Simulation summary

Compound; Space group; System; Functional; Result
tetragonal mercury zinc bromide (HgZnBr4); #82; Se_Br center; the study of a defect (r²SCAN+rVV10, along one configuration coordinate); "room-temperature linewidth of the acceptor emission band 0.35 eV; defect Huang-Rhys factor S 16.4"
rhombohedral sodium lithium zinc sulfide (Na2Li2Zn3S5); #160; P_S center; r2SCAN; room-temperature linewidth of the acceptor emission band 0.39 eV
monoclinic cesium indium aluminum telluride (Cs2InAlTe4); #5; Sb_Te center; the study of a defect (r²SCAN+rVV10, along one configuration coordinate); "room-temperature linewidth of the acceptor emission band 0.33 eV; defect Huang-Rhys factor S 16.9"
T2-Al2C2Mg; -; B_C center; the study of a defect (r²SCAN+rVV10, along one configuration coordinate); "room-temperature linewidth of the acceptor emission band 0.40 eV; defect Huang-Rhys factor S 5.7"